{"formula": "AlInB6N6P2", "sg": "C2", "xc": "vdW-DF-cx", "remark": "doubtful: it includes the strain energy of another functional's geometry", "energy of mixing from AlB3N3P and InB3N3P in the Imm2 structure [meV/atom]": -11.09}